bare GaAs(110), surface As atom (bonded to 3 Ga, and to Al of the adsorbate; 0.1 Å below the adsorbate-free surface's top heavy atom; one of 2 alike) beside the adsorbed product of the step AlMe3 → AlMe2* + Me*, coverage 0.74 per nm²
functional: PBEsol ΔSCF on r2SCAN+rVV10 geometries
remark: its lab check passed, but had no case like this; the product may have lower forms
As 3d5/2 BE shift from the substrate signal: -0.07 eV

bare β-Si3N4 (0001) surface, As atom (bonded to 3 H, and to Si of the surface) of intact adsorbed AsH3, θ = 0.67 nm⁻²
functional: PBEsol ΔSCF on r2SCAN+rVV10 geometries
remark: not checked against measurements; the surface is metastable, as it has a lower form; at best metastable, as a reacted form is lower
As 3d5/2 chemical shift referenced to the arsenic atom bonded to 3 H in the free AsH3 molecule: 0.22 eV